Relaxed structures from a DFT study of these cases:
- C on Si's site with added H near the interface of pseudomorphic Si0.75Ge0.25 on Si(001)
- C on Si's site near the interface of pseudomorphic Si0.75Ge0.25 on Si(001)

They can include metastable forms and reference structures, such as a clean host or a free molecule. Learned potentials proposed many of the starting structures, and made any amorphous part.

A periodic cell (CGe30HSi209, charge +1), relaxed in r2SCAN:
241
Lattice="12.174 0 0 0 12.174 0 0 0 32.9198" pbc="T T T"
Si 7.911 0.604 0.688
Si 11.558 1.859 0.694
Si 3.034 3.037 0.713
Si 6.677 4.291 0.692
Ge 10.34 5.479 0.717
Si 1.827 6.69 0.712
Si 5.468 7.93 0.705
Ge 9.119 9.14 0.714
Ge 0.626 10.315 0.692
Si 4.266 11.57 0.715
Ge 0.009 0.03 2.09
Si 3.656 1.219 2.083
Ge 7.307 2.446 2.086
Si 10.965 3.636 2.109
Si 2.404 4.854 2.066
Si 6.103 6.112 2.058
Si 9.747 7.313 2.122
Si 1.228 8.485 2.111
Si 4.854 9.742 2.088
Si 8.47 10.982 2.089
Ge 4.248 5.496 3.443
Si 7.91 6.709 3.442
Si 1.861 0.61 3.471
Si 5.468 1.797 3.465
Si 9.161 3.028 3.481
Si 0.601 4.274 3.465
Si 11.579 7.894 3.479
Si 3.039 9.135 3.469
Si 6.669 10.351 3.464
Ge 10.305 11.566 3.499
Si 6.087 0 4.843
Si 3.611 7.317 4.846
Si 7.293 8.513 4.796
Si 10.972 9.707 4.834
Si 2.465 10.972 4.829
Si 9.721 1.24 4.898
Ge 1.209 2.433 4.874
Ge 4.869 3.624 4.881
Ge 8.53 4.875 4.859
Si 0.003 6.075 4.862
Si 7.888 0.633 6.228
Si 1.823 6.676 6.231
Ge 5.479 7.876 6.212
Ge 9.134 9.073 6.207
Ge 0.621 10.36 6.227
Si 4.262 11.608 6.206
Si 11.537 1.818 6.277
Si 3.031 3.043 6.289
Si 6.707 4.246 6.269
Si 10.382 5.458 6.257
Si 0.004 0.018 7.649
Si 3.658 1.217 7.626
Si 7.305 2.43 7.626
Si 10.958 3.642 7.645
Si 2.43 4.87 7.631
Si 6.078 6.043 7.633
Si 9.721 7.241 7.624
Si 1.21 8.491 7.589
Ge 4.883 9.778 7.605
Ge 8.538 10.966 7.618
Si 1.84 0.614 8.999
Si 5.48 1.842 8.988
Si 9.127 3.019 9.005
Si 0.615 4.253 9.008
Si 4.262 5.43 9.001
Si 7.903 6.638 8.982
Ge 11.557 7.903 9.006
Ge 3.01 9.132 9.006
Si 6.712 10.344 9.008
Si 10.378 11.561 9.026
Ge 6.12 0.014 10.386
Si 9.733 1.195 10.371
Si 1.256 2.437 10.365
Si 4.868 3.627 10.395
Si 8.484 4.832 10.362
Si 0.026 6.063 10.389
Ge 3.662 7.257 10.415
Ge 7.314 8.491 10.384
Si 10.956 9.747 10.414
Si 2.389 10.969 10.387
Ge 11.594 1.775 11.745
Ge 10.321 5.493 11.738
Si 7.955 0.614 11.794
Si 3.048 3.022 11.772
Si 6.688 4.245 11.766
Si 1.812 6.655 11.796
Si 5.5 7.86 11.805
Si 9.14 9.143 11.781
Si 0.613 10.322 11.773
Ge 4.236 11.554 11.782
Si 7.328 2.44 13.135
Si 2.456 4.842 13.146
Si 9.701 7.321 13.145
Si 1.244 8.505 13.13
Si 3.609 1.204 13.173
Ge 10.956 3.636 13.169
Si 6.096 6.053 13.173
Ge 4.898 9.689 13.213
Si 8.53 10.951 13.156
Si 0.014 12.114 13.165
Si 1.82 0.521 14.547
Ge 5.484 1.809 14.53
Si 9.101 3.064 14.545
Si 0.654 4.221 14.503
Si 4.26 5.462 14.536
Si 7.913 6.693 14.54
Ge 11.559 7.924 14.514
Si 10.354 11.537 14.512
Si 3.022 9.084 14.564
Si 6.761 10.327 14.584
Ge 9.715 1.198 15.901
Ge 1.237 2.39 15.911
Si 4.887 3.665 15.918
Si 8.529 4.886 15.918
Ge 0.036 6.032 15.902
Si 3.659 7.281 15.921
Si 10.943 9.756 15.919
Si 6.08 12.128 15.928
Si 7.359 8.495 15.961
Si 2.401 10.878 15.954
Si 7.878 0.577 17.298
Si 11.56 1.79 17.294
Si 3.09 3.027 17.282
Si 6.711 4.271 17.277
Si 10.364 5.446 17.291
Si 1.854 6.665 17.306
Si 5.49 7.905 17.273
Si 9.212 9.076 17.349
Si 0.563 10.251 17.345
Si 4.24 11.529 17.273
Si 3.662 1.196 18.633
Si 7.301 2.431 18.636
Si 10.971 3.62 18.634
Si 2.488 4.846 18.637
Si 6.163 6.112 18.644
Si 4.791 9.699 18.64
Si 8.476 10.914 18.648
Si 0.005 12.143 18.646
Si 10.011 7.278 18.735
Si 1.021 8.342 18.736
C 11.665 7.624 19.775
Si 1.818 0.63 19.995
Si 5.476 1.829 20.001
Si 9.125 3.063 19.99
Si 0.624 4.281 19.966
Si 4.31 5.497 19.998
Si 8.034 6.728 19.995
Si 2.928 9.085 20
Si 6.634 10.331 20.002
Si 10.299 11.625 19.972
H 11.378 8.496 20.413
Si 12.131 6.235 21.108
Si 7.295 8.524 21.347
Si 2.429 10.972 21.34
Si 6.072 0.003 21.358
Si 9.714 1.266 21.395
Si 1.213 2.466 21.353
Si 4.871 3.662 21.358
Si 8.514 4.883 21.365
Si 3.656 7.314 21.358
Si 10.812 10.151 21.669
Si 10.379 5.563 22.616
Si 1.758 6.745 22.619
Si 7.886 0.63 22.728
Si 11.563 1.871 22.717
Si 3.034 3.072 22.712
Si 6.688 4.276 22.721
Si 5.476 7.922 22.72
Si 4.247 11.579 22.719
Si 9.059 9.143 22.779
Si 0.651 10.4 22.773
Si 10.966 3.735 24.034
Si 2.382 4.92 24.025
Si 12.149 0.071 24.116
Si 3.642 1.243 24.073
Si 7.291 2.462 24.088
Si 6.075 6.101 24.08
Si 9.746 7.309 24.081
Si 1.204 8.522 24.08
Si 4.862 9.753 24.075
Si 8.496 11.019 24.128
Si 5.464 1.846 25.442
Si 9.139 3.087 25.409
Si 0.601 4.293 25.429
Si 4.222 5.506 25.406
Si 7.907 6.705 25.436
Si 11.556 7.933 25.449
Si 3.036 9.143 25.435
Si 1.834 0.637 25.455
Si 6.667 10.362 25.462
Si 10.34 11.594 25.47
Si 6.073 0.028 26.811
Si 9.735 1.268 26.804
Si 1.204 2.47 26.802
Si 4.841 3.681 26.782
Si 8.513 4.884 26.801
Si 12.165 6.105 26.809
Si 3.641 7.318 26.796
Si 7.303 8.532 26.803
Si 10.952 9.757 26.814
Si 2.429 10.971 26.801
Si 6.674 4.276 28.149
Si 7.905 0.637 28.16
Si 11.563 1.853 28.171
Si 3.036 3.063 28.163
Si 10.337 5.49 28.166
Si 1.821 6.714 28.166
Si 5.471 7.92 28.155
Si 9.123 9.148 28.169
Si 0.608 10.364 28.168
Si 4.25 11.58 28.171
Si -0.001 0.019 29.524
Si 3.642 1.238 29.529
Si 7.283 2.454 29.525
Si 10.949 3.673 29.54
Si 2.427 4.888 29.527
Si 6.072 6.096 29.522
Si 9.728 7.315 29.525
Si 1.216 8.538 29.53
Si 4.868 9.746 29.518
Si 8.517 10.982 29.524
Si 1.822 0.621 30.893
Si 5.466 1.838 30.899
Si 9.114 3.053 30.887
Si 0.61 4.277 30.894
Si 4.252 5.488 30.895
Si 7.897 6.705 30.881
Si 11.559 7.918 30.879
Si 3.051 9.135 30.888
Si 6.689 10.362 30.882
Si 10.347 11.585 30.883
Si 8.49 4.876 32.239
Si 0.014 6.108 32.25
Si 7.273 8.526 32.239
Si 10.949 9.746 32.221
Si 2.469 10.97 32.24
Si 6.08 0.006 32.256
Si 9.735 1.229 32.257
Si 1.214 2.447 32.257
Si 4.851 3.663 32.265
Si 3.646 7.312 32.266

A periodic cell (CGe30HSi209, net moment 1 μB), relaxed in r2SCAN:
241
Lattice="12.174 0 0 0 12.174 0 0 0 32.9198" pbc="T T T"
Si 7.915 0.594 0.688
Si 11.566 1.848 0.691
Si 3.038 3.028 0.708
Si 6.679 4.281 0.687
Ge 10.342 5.47 0.712
Si 1.828 6.679 0.706
Si 5.466 7.918 0.705
Ge 9.119 9.129 0.714
Ge 0.628 10.304 0.691
Si 4.268 11.56 0.714
Ge 0.014 0.022 2.09
Si 3.659 1.213 2.081
Ge 7.31 2.44 2.083
Si 10.969 3.63 2.105
Si 2.407 4.848 2.061
Si 6.104 6.104 2.056
Si 9.75 7.305 2.12
Si 1.23 8.477 2.108
Si 4.856 9.735 2.087
Si 8.473 10.975 2.089
Ge 4.247 5.498 3.441
Si 7.909 6.711 3.439
Si 1.862 0.612 3.471
Si 5.468 1.799 3.463
Si 9.162 3.031 3.478
Si 0.602 4.277 3.461
Si 11.579 7.896 3.478
Si 3.038 9.138 3.468
Si 6.669 10.354 3.463
Ge 10.306 11.57 3.499
Si 6.087 0.006 4.843
Si 3.613 7.324 4.845
Si 7.295 8.52 4.795
Si 10.973 9.713 4.834
Si 2.465 10.978 4.83
Si 9.72 1.247 4.897
Ge 1.208 2.439 4.873
Ge 4.868 3.63 4.88
Ge 8.531 4.881 4.856
Si 0.004 6.081 4.86
Si 7.886 0.648 6.229
Si 1.821 6.692 6.229
Ge 5.479 7.894 6.212
Ge 9.133 9.089 6.208
Ge 0.618 10.376 6.229
Si 4.26 11.623 6.207
Si 11.532 1.835 6.276
Si 3.028 3.058 6.288
Si 6.704 4.26 6.267
Si 10.379 5.474 6.255
Si 12.172 0.038 7.649
Si 3.654 1.236 7.625
Si 7.3 2.449 7.627
Si 10.953 3.662 7.646
Si 2.428 4.889 7.629
Si 6.079 6.063 7.631
Si 9.72 7.259 7.625
Si 1.209 8.509 7.589
Ge 4.883 9.798 7.609
Ge 8.536 10.985 7.621
Si 1.832 0.644 8.997
Si 5.472 1.869 8.989
Si 9.118 3.049 9.007
Si 0.609 4.283 9.005
Si 4.259 5.459 8.997
Si 7.9 6.664 8.983
Ge 11.553 7.93 9.007
Ge 3.005 9.157 9.007
Si 6.709 10.373 9.014
Si 10.372 11.591 9.03
Ge 6.114 0.049 10.391
Si 9.726 1.231 10.375
Si 1.25 2.473 10.363
Si 4.864 3.661 10.393
Si 8.475 4.863 10.371
Si 0.021 6.093 10.391
Ge 3.658 7.285 10.417
Ge 7.309 8.519 10.386
Si 10.95 9.777 10.416
Si 2.379 11.001 10.381
Ge 11.585 1.824 11.746
Ge 10.313 5.532 11.742
Si 7.945 0.665 11.802
Si 3.04 3.074 11.767
Si 6.673 4.284 11.777
Si 1.804 6.694 11.798
Si 5.494 7.892 11.809
Si 9.132 9.182 11.784
Si 0.605 10.362 11.774
Ge 4.218 11.595 11.776
Si 9.69 7.361 13.149
Si 1.234 8.544 13.132
Si 3.605 1.261 13.156
Si 7.324 2.495 13.157
Ge 10.951 3.684 13.181
Si 2.445 4.888 13.156
Si 6.074 6.089 13.193
Ge 4.874 9.727 13.199
Si 8.517 10.998 13.151
Si 0.008 12.163 13.157
Si 1.819 0.594 14.525
Ge 5.466 1.859 14.533
Si 0.644 4.282 14.52
Si 7.901 6.729 14.544
Ge 11.546 7.973 14.516
Si 10.341 11.6 14.499
Si 9.1 3.133 14.573
Si 4.229 5.515 14.568
Si 3.01 9.121 14.568
Si 6.728 10.382 14.558
Si 6.066 0.001 15.922
Ge 9.711 1.254 15.909
Ge 1.23 2.447 15.915
Si 4.871 3.71 15.934
Ge 0.016 6.093 15.926
Si 7.301 8.545 15.916
Si 10.923 9.82 15.898
Si 2.414 10.957 15.909
Si 8.543 4.961 15.968
Si 3.602 7.328 15.972
Si 7.859 0.633 17.29
Si 11.55 1.881 17.302
Si 3.071 3.082 17.304
Si 6.705 4.309 17.285
Si 5.47 7.937 17.277
Si 9.124 9.183 17.269
Si 0.566 10.396 17.267
Si 4.234 11.568 17.273
Si 10.366 5.587 17.372
Si 1.768 6.768 17.387
Si 12.149 0.043 18.631
Si 3.65 1.227 18.642
Si 7.295 2.469 18.642
Si 4.782 9.725 18.643
Si 8.463 10.982 18.629
Si 10.954 3.7 18.662
Si 2.459 4.907 18.667
Si 6.156 6.14 18.65
Si 9.932 7.523 18.726
Si 0.934 8.582 18.728
C 11.448 8.258 19.74
Si 1.827 0.577 19.995
Si 5.478 1.829 20.004
Si 9.133 3.044 20.005
Si 0.651 4.198 20.005
Si 4.313 5.496 20.01
Si 8.03 6.761 19.996
Si 2.914 9.098 19.996
Si 6.641 10.332 19.995
Si 10.319 11.568 19.964
H 11.737 7.385 20.382
Si 10.99 9.615 21.09
Si 9.736 1.204 21.357
Si 1.234 2.382 21.37
Si 4.878 3.652 21.367
Si 8.533 4.88 21.352
Si 3.64 7.301 21.354
Si 7.292 8.52 21.362
Si 2.439 10.936 21.363
Si 6.082 12.168 21.357
Si 0.113 5.758 21.614
Si 9.2 9.088 22.613
Si 0.567 10.265 22.613
Si 7.917 0.587 22.714
Si 11.564 1.795 22.717
Si 3.052 3.03 22.724
Si 6.709 4.255 22.717
Si 5.468 7.903 22.716
Si 4.263 11.554 22.72
Si 10.324 5.412 22.779
Si 1.883 6.663 22.782
Si 8.569 10.909 24.023
Si 12.154 12.1 24.025
Si 3.653 1.199 24.081
Si 7.309 2.415 24.076
Si 10.948 3.59 24.119
Si 2.463 4.83 24.123
Si 6.085 6.074 24.079
Si 9.747 7.295 24.062
Si 1.208 8.51 24.065
Si 4.874 9.727 24.077
Si 1.808 0.565 25.404
Si 5.484 1.805 25.438
Si 7.92 6.684 25.429
Si 11.566 7.893 25.436
Si 3.04 9.118 25.428
Si 6.729 10.317 25.405
Si 10.35 11.536 25.429
Si 9.119 2.998 25.468
Si 0.609 4.235 25.451
Si 4.287 5.448 25.468
Si 9.737 1.176 26.814
Si 1.212 2.394 26.789
Si 4.886 3.621 26.817
Si 8.521 4.851 26.797
Si 12.172 6.068 26.803
Si 3.65 7.29 26.794
Si 7.311 8.503 26.795
Si 10.959 9.718 26.799
Si 2.435 10.94 26.793
Si 6.107 12.143 26.78
Si 4.27 11.547 28.146
Si 7.909 0.579 28.169
Si 11.566 1.805 28.165
Si 3.043 3.015 28.153
Si 6.703 4.241 28.173
Si 10.344 5.459 28.162
Si 1.827 6.682 28.159
Si 5.478 7.899 28.151
Si 9.132 9.115 28.163
Si 0.612 10.332 28.158
Si 3.661 1.199 29.52
Si 7.307 2.412 29.53
Si 10.957 3.635 29.529
Si 2.435 4.851 29.513
Si 6.078 6.072 29.52
Si 9.733 7.285 29.521
Si 1.221 8.509 29.523
Si 4.873 9.722 29.513
Si 8.52 10.937 29.533
Si 0.006 12.156 29.525
Si 1.833 0.595 30.886
Si 5.476 1.815 30.895
Si 9.129 3.025 30.891
Si 0.615 4.252 30.884
Si 4.253 5.466 30.887
Si 7.9 6.686 30.88
Si 11.563 7.897 30.874
Si 3.053 9.115 30.882
Si 6.688 10.336 30.887
Si 10.352 11.56 30.884
Si 1.223 2.426 32.248
Si 8.495 4.856 32.234
Si 0.019 6.086 32.241
Si 7.273 8.504 32.243
Si 10.953 9.724 32.221
Si 2.474 10.95 32.238
Si 9.745 1.207 32.26
Si 4.857 3.644 32.258
Si 3.648 7.293 32.259
Si 6.087 12.162 32.257

A periodic cell (CGe30HSi209, charge -1), relaxed in r2SCAN:
241
Lattice="12.174 0 0 0 12.174 0 0 0 32.9198" pbc="T T T"
Si 7.91 0.609 0.683
Si 11.554 1.867 0.691
Si 3.034 3.043 0.708
Si 6.677 4.297 0.687
Ge 10.34 5.486 0.712
Si 1.828 6.696 0.707
Si 5.47 7.94 0.704
Ge 9.119 9.145 0.708
Ge 0.626 10.32 0.686
Si 4.266 11.576 0.709
Ge 0.01 0.035 2.085
Si 3.657 1.224 2.079
Ge 7.308 2.452 2.082
Si 10.964 3.643 2.107
Si 2.405 4.859 2.061
Si 6.104 6.118 2.054
Si 9.749 7.319 2.118
Si 1.228 8.49 2.107
Si 4.856 9.749 2.087
Si 8.471 10.987 2.085
Ge 4.25 5.499 3.439
Si 7.912 6.712 3.439
Si 1.863 0.612 3.467
Si 5.47 1.799 3.462
Si 9.162 3.031 3.48
Si 0.603 4.277 3.462
Si 11.581 7.896 3.477
Si 3.041 9.138 3.467
Si 6.672 10.355 3.463
Ge 10.308 11.569 3.496
Si 6.091 0.003 4.842
Si 3.614 7.319 4.844
Si 7.296 8.515 4.794
Si 10.974 9.709 4.832
Si 2.468 10.974 4.827
Si 9.724 1.242 4.897
Ge 1.212 2.434 4.872
Ge 4.871 3.626 4.879
Ge 8.533 4.878 4.858
Si 0.006 6.077 4.86
Si 7.893 0.632 6.228
Si 1.827 6.675 6.231
Ge 5.483 7.875 6.211
Ge 9.138 9.072 6.207
Ge 0.625 10.358 6.227
Si 4.266 11.607 6.205
Si 11.541 1.816 6.276
Si 3.035 3.042 6.289
Si 6.71 4.245 6.268
Si 10.386 5.457 6.257
Si 3.663 1.215 7.626
Si 7.31 2.429 7.627
Si 10.964 3.639 7.645
Si 2.435 4.868 7.632
Si 6.083 6.041 7.634
Si 9.726 7.239 7.625
Si 1.215 8.489 7.591
Ge 4.887 9.776 7.606
Ge 8.543 10.964 7.62
Si 0.009 0.015 7.65
Si 1.847 0.609 9.001
Si 5.486 1.836 8.989
Si 9.134 3.013 9.005
Si 0.622 4.248 9.01
Si 4.268 5.426 9.003
Si 7.909 6.633 8.983
Ge 11.562 7.898 9.009
Ge 3.015 9.127 9.009
Si 6.717 10.338 9.009
Si 10.384 11.555 9.027
Ge 6.124 0.007 10.387
Si 9.74 1.188 10.373
Si 1.263 2.43 10.368
Si 4.875 3.62 10.396
Si 8.494 4.825 10.362
Si 0.032 6.057 10.393
Ge 3.668 7.252 10.42
Ge 7.32 8.486 10.387
Si 10.962 9.742 10.419
Si 2.396 10.964 10.392
Ge 11.6 1.764 11.749
Ge 10.328 5.484 11.745
Si 7.962 0.601 11.795
Si 3.057 3.011 11.776
Si 6.699 4.234 11.765
Si 1.819 6.646 11.801
Si 5.508 7.853 11.811
Si 9.147 9.134 11.787
Si 0.62 10.314 11.779
Ge 4.244 11.545 11.79
Si 7.333 2.425 13.134
Si 2.465 4.83 13.149
Si 1.252 8.496 13.137
Si 3.615 1.195 13.183
Ge 10.963 3.623 13.173
Si 6.111 6.041 13.172
Si 9.711 7.312 13.152
Ge 4.908 9.681 13.223
Si 8.538 10.941 13.164
Si 0.02 12.104 13.173
Ge 5.494 1.795 14.538
Si 9.105 3.041 14.543
Si 0.664 4.204 14.504
Si 4.277 5.447 14.531
Si 7.922 6.682 14.548
Ge 11.568 7.913 14.523
Si 10.362 11.524 14.522
Si 1.826 0.508 14.559
Si 3.03 9.074 14.573
Si 6.773 10.316 14.598
Ge 9.72 1.184 15.912
Ge 1.237 2.377 15.925
Si 4.897 3.654 15.924
Si 8.534 4.863 15.911
Ge 0.047 6.012 15.902
Si 3.682 7.263 15.915
Si 10.951 9.744 15.933
Si 6.091 12.118 15.943
Si 7.377 8.484 15.976
Si 2.403 10.864 15.969
Si 7.889 0.56 17.319
Si 11.564 1.762 17.312
Si 3.102 3.008 17.288
Si 6.72 4.261 17.285
Si 10.368 5.414 17.278
Si 1.881 6.639 17.289
Si 5.5 7.898 17.281
Si 4.247 11.514 17.284
Si 9.227 9.061 17.37
Si 0.569 10.229 17.365
Si 3.662 1.178 18.646
Si 7.312 2.426 18.647
Si 10.972 3.6 18.637
Si 2.5 4.828 18.637
Si 6.183 6.109 18.652
Si 10.041 7.235 18.714
Si 1.035 8.287 18.714
Si 4.797 9.689 18.656
Si 8.515 10.91 18.673
Si 12.152 12.11 18.669
C 11.708 7.515 19.691
Si 1.815 0.591 19.998
Si 5.48 1.822 20.007
Si 9.123 3.082 20.009
Si 0.637 4.243 19.964
Si 4.32 5.494 20
Si 8.054 6.753 19.997
Si 2.917 9.072 19.997
Si 6.649 10.327 20.008
Si 10.307 11.604 20.047
H 11.413 8.4 20.346
Si 12.146 6.2 21.07
Si 6.079 -0.001 21.368
Si 9.719 1.263 21.361
Si 1.215 2.434 21.352
Si 4.875 3.659 21.36
Si 8.516 4.909 21.36
Si 3.659 7.311 21.36
Si 7.325 8.537 21.37
Si 2.406 10.94 21.364
Si 10.871 9.956 21.544
Si 10.391 5.58 22.604
Si 1.745 6.749 22.604
Si 7.905 0.624 22.726
Si 11.557 1.857 22.715
Si 3.032 3.068 22.708
Si 6.693 4.284 22.719
Si 5.484 7.935 22.714
Si 4.237 11.577 22.712
Si 9.089 9.205 22.777
Si 0.585 10.428 22.766
Si 10.969 3.737 24.013
Si 2.377 4.927 24.012
Si 9.734 7.337 24.047
Si 1.198 8.551 24.044
Si 0.008 0.064 24.116
Si 3.639 1.243 24.075
Si 7.299 2.458 24.076
Si 6.075 6.111 24.076
Si 4.861 9.762 24.08
Si 8.478 10.997 24.13
Si 5.465 1.855 25.434
Si 9.142 3.099 25.399
Si 0.598 4.303 25.421
Si 4.216 5.518 25.398
Si 7.914 6.722 25.423
Si 11.553 7.944 25.42
Si 3.021 9.153 25.42
Si 10.339 11.604 25.444
Si 1.826 0.67 25.471
Si 6.654 10.393 25.476
Si 6.051 0.041 26.823
Si 9.738 1.269 26.785
Si 1.215 2.495 26.812
Si 4.839 3.692 26.773
Si 8.511 4.897 26.789
Si 12.161 6.123 26.79
Si 3.635 7.335 26.785
Si 7.296 8.546 26.792
Si 10.949 9.768 26.794
Si 2.425 10.986 26.792
Si 7.903 0.649 28.148
Si 6.673 4.287 28.14
Si 5.469 7.931 28.145
Si 11.56 1.865 28.161
Si 3.038 3.089 28.169
Si 10.337 5.501 28.153
Si 1.816 6.725 28.155
Si 9.123 9.157 28.154
Si 0.602 10.374 28.155
Si 4.233 11.597 28.176
Si 12.17 0.029 29.514
Si 3.631 1.252 29.532
Si 7.282 2.463 29.516
Si 10.947 3.682 29.529
Si 2.432 4.909 29.529
Si 6.07 6.107 29.514
Si 9.726 7.325 29.514
Si 1.214 8.55 29.519
Si 4.864 9.757 29.512
Si 8.515 10.99 29.511
Si 1.813 0.634 30.892
Si 5.465 1.847 30.892
Si 9.113 3.063 30.881
Si 0.609 4.287 30.887
Si 4.254 5.504 30.898
Si 7.896 6.714 30.873
Si 11.558 7.927 30.869
Si 3.049 9.144 30.882
Si 6.688 10.371 30.874
Si 10.345 11.594 30.874
Si 6.08 0.014 32.249
Si 9.733 1.237 32.25
Si 8.489 4.885 32.233
Si 0.014 6.116 32.243
Si 7.272 8.534 32.232
Si 10.948 9.754 32.213
Si 2.467 10.978 32.233
Si 1.209 2.458 32.255
Si 4.851 3.671 32.259
Si 3.648 7.325 32.266
